Computed values

Compound; Case; Functional; Remark; Core-level Ru 3d5/2 binding energy (from the Fermi level, calibrated to one measured line) [eV]; Core-level Ru 3d5/2 binding-energy shift (relative to the substrate's own line) [eV]; Initial-state part of the Ru 3d5/2 shift (relative to the substrate's own line) [eV]; Final-state (screening) part of the Ru 3d5/2 shift (relative to the substrate's own line) [eV]
Ru(0001), with a quarter layer of O in hcp hollows (2×2); "surface Ru atom (bonded to 9 Ru, and to Sn of the adsorbate; 1.2 Å below the adsorbate-free surface's top heavy atom) beside intact adsorbed Sn(NMe2)4, coverage 0.99 per nm²"; r2SCAN ΔSCF on r2SCAN+rVV10 geometries; "its lab check passed, but had no case like this; at best metastable, as a reacted form is lower; a bond of the surface opens"; 279.71; -0.29; -0.28; -0.01